Compound	Space group	Theory	Result
Ca2LaInSe4	P2/m	MACE-MPA-0+D3(BJ) (machine-learned potential)	formation energy per atom -1.68 eV per atom
MgEr2	No. 139	PBEsol+U	net spin moment 1.37 μB/atom